{"formula": "W₂Mo", "sg": "P3̄m1, trigonal", "case": "neutral molybdenum-on-tungsten antisite defect, 27-atom supercell", "xc": "r2SCAN", "density of states within about 0.4 eV of the Fermi energy [states/eV per atom]": 0.485}
{"formula": "BaPbBiSbS6", "sg": "Cm", "xc": "AM05", "density of states within about 0.4 eV of the Fermi energy [states/eV per atom]": 0.275}
{"formula": "TiW₇", "sg": "Cmmm, orthorhombic", "xc": "PBEsol", "density of states within about 0.4 eV of the Fermi energy [states/eV per atom]": 0.587}
{"formula": "NbMoS₂Se₂", "sg": "P6̄m2, hexagonal", "case": "phosphorus at the sulfur position, 1/8 substitution", "xc": "LDA", "remark": "doubtful", "density of states within about 0.4 eV of the Fermi energy [states/eV per atom]": 0.413}
{"formula": "VW4Ge3Si7", "sg": "Cm", "case": "neutral W vacancy (site 3 of 4), 30-atom cell", "xc": "PBEsol", "remark": "doubtful: the average over energy may be far from the value at the Fermi level itself, and can even change the other way", "density of states within about 0.4 eV of the Fermi energy [states/eV per atom]": 0.279}
{"formula": "TaWTe4", "sg": "P-6m2", "case": "I substituting for Te (next to 3 W), 25% I", "xc": "rev-vdW-DF2", "density of states within about 0.4 eV of the Fermi energy [states/eV per atom]": 0.847}
{"formula": "Zr₄CN₃", "sg": "Pmmm, orthorhombic", "case": "neutral nitrogen interstitial, 32-atom supercell", "xc": "PBEsol", "density of states within about 0.4 eV of the Fermi energy [states/eV per atom]": 0.281}
{"formula": "MnVO₄", "sg": "Cmmm, orthorhombic", "xc": "PBEsol", "density of states within about 0.4 eV of the Fermi energy [states/eV per atom]": 0.446, "spin polarization P close to the Fermi level [%]": -19.59, "largest atomic spin magnetic moment [μ_B]": 2.259}
{"formula": "HfTaPtSe₆", "case": "arsenic at the selenium position (next to 1 Hf and 2 Ta) in a sheet, 1/18 substitution", "xc": "r2SCAN", "remark": "doubtful", "density of states within about 0.4 eV of the Fermi energy [states/eV per atom]": 0.297}
{"formula": "TaMoS₂Se₂", "sg": "P6̄m2, hexagonal", "case": "neutral missing selenium atom, 24-atom supercell", "xc": "PBE+rVV10L", "density of states within about 0.4 eV of the Fermi energy [states/eV per atom]": 0.436}
{"formula": "Mo2CrN3", "sg": "R32", "xc": "MS2", "density of states within about 0.4 eV of the Fermi energy [states/eV per atom]": 0.597}
{"formula": "rhombohedral Bi", "sg": "R-3m", "xc": "PBEsol", "remark": "doubtful", "density of states within about 0.4 eV of the Fermi energy [states/eV per atom]": 0.250}
{"formula": "TiNb₂Al₉", "sg": "C2/m, monoclinic", "case": "neutral carbon interstitial, 36-atom supercell", "xc": "r2SCAN", "density of states within about 0.4 eV of the Fermi energy [states/eV per atom]": 0.206}
{"formula": "Ta2AsP", "sg": "Imm2", "case": "Hf substituting for Ta (next to 2 As and 4 P), 10% Hf", "xc": "PBE", "density of states within about 0.4 eV of the Fermi energy [states/eV per atom]": 0.265}
{"formula": "Sc₃BIn", "sg": "R3̄m, rhombohedral", "case": "carbon at the boron position, 1/7 substitution", "xc": "r2SCAN", "remark": "doubtful", "density of states within about 0.4 eV of the Fermi energy [states/eV per atom]": 0.652}
{"formula": "LaCuSbO", "sg": "P4/nmm", "xc": "PBE", "density of states within about 0.4 eV of the Fermi energy [states/eV per atom]": 0.331}
{"formula": "NbMo₂S₃Se₃", "sg": "P3m1, trigonal", "xc": "GFN1-xTB (tight binding)", "density of states within about 0.4 eV of the Fermi energy [states/eV per atom]": 0.377}
{"formula": "Si₂GeC", "sg": "P4̄m2, tetragonal", "xc": "GFN1-xTB (tight binding)", "density of states within about 0.4 eV of the Fermi energy [states/eV per atom]": 0.112}
{"formula": "ThCu2", "sg": "P6/mmm", "case": "neutral Ar interstitial, 36-atom cell", "xc": "PBEsol", "density of states within about 0.4 eV of the Fermi energy [states/eV per atom]": 0.699}
{"formula": "WTaS₄", "sg": "P6̄m2, hexagonal", "xc": "vdW-DF-cx", "density of states within about 0.4 eV of the Fermi energy [states/eV per atom]": 0.334}
{"formula": "Ru₅Ir", "sg": "R32, rhombohedral", "case": "neutral missing ruthenium atom (next to 3 Ir and 9 Ru), 24-atom supercell", "xc": "r2SCAN", "density of states within about 0.4 eV of the Fermi energy [states/eV per atom]": 0.901}
{"formula": "D019 YAl₃", "sg": "P6₃/mmc, hexagonal", "xc": "PBE", "density of states within about 0.4 eV of the Fermi energy [states/eV per atom]": 0.334}
{"formula": "Hf3W3Sb2", "sg": "R32", "xc": "AM05", "density of states within about 0.4 eV of the Fermi energy [states/eV per atom]": 0.567}
{"formula": "SnCSi₆", "sg": "R3m, rhombohedral", "case": "neutral missing tin atom, 32-atom supercell", "xc": "PBE", "density of states within about 0.4 eV of the Fermi energy [states/eV per atom]": 0.243}
{"formula": "Hf₃Se₅Te", "sg": "P3m1, trigonal", "case": "neutral selenium interstitial, 36-atom supercell", "xc": "r2SCAN+rVV10", "density of states within about 0.4 eV of the Fermi energy [states/eV per atom]": 0.214}
{"formula": "W₃Zr₂Si₄", "sg": "C2/m, monoclinic", "xc": "rev-vdW-DF2", "density of states within about 0.4 eV of the Fermi energy [states/eV per atom]": 0.542}
{"formula": "WMoTe₄", "case": "2D form", "xc": "PBE", "density of states within about 0.4 eV of the Fermi energy [states/eV per atom]": 0.261}
{"formula": "BaPd₂PAs", "sg": "P4mm, tetragonal", "xc": "SCAN", "remark": "doubtful", "density of states within about 0.4 eV of the Fermi energy [states/eV per atom]": 0.352}
{"formula": "C54 TiSi2", "sg": "Fddd", "xc": "RPBE", "density of states within about 0.4 eV of the Fermi energy [states/eV per atom]": 0.366}
{"formula": "Ru₃Ga₄", "sg": "C2/m, monoclinic", "case": "silver at the ruthenium position (8-fold site), 6.67% Ag doping, -0.5% biaxial strain in the (100) plane", "xc": "r2SCAN", "density of states within about 0.4 eV of the Fermi energy [states/eV per atom]": 0.643}
{"formula": "CuO", "sg": "P4₂/mmc, tetragonal", "case": "with +1% equibiaxial strain applied parallel to (001)", "xc": "r2SCAN+D4", "density of states within about 0.4 eV of the Fermi energy [states/eV per atom]": 0.569}
{"formula": "hexagonal antiperovskite LiBa₃N", "case": "aluminum at the lithium position, 1/6 substitution", "xc": "PBEsol", "density of states within about 0.4 eV of the Fermi energy [states/eV per atom]": 0.792}